Computed values

PBE+D3 run on In4Ga2SeS5, ultrathin sheet (remark: doubtful: it includes the strain energy of another functional's geometry) finished: mixing energy relative to isostructural In2GaSe3 and In2GaS3 sheets = -0.825 meV/atom